DFT results

We ran HSE on Bi5AuCa8 (I-4) and found that its theoretical largest eigenvalue gap in the neighborhood of the Fermi level is 0.828 eV and its theoretical HOMO-LUMO energy gap ΔEHL is 0.828 eV.